First-principles data

formula & space group & method & stiffness matrix element C13 [GPa] & stiffness matrix element C33 [GPa] & stiffness matrix element C44 [GPa] \\
\hline
Ba$_{3}$ZrRu$_{2}$O$_{9}$ & P-3m1 & GGA-PBE & 105.2 & 268.9 & 97.79 \\
AuCu5Br6 & P3m1 & GFN1-xTB (tight binding) & 39.81 & 77.35 & 8.37 \\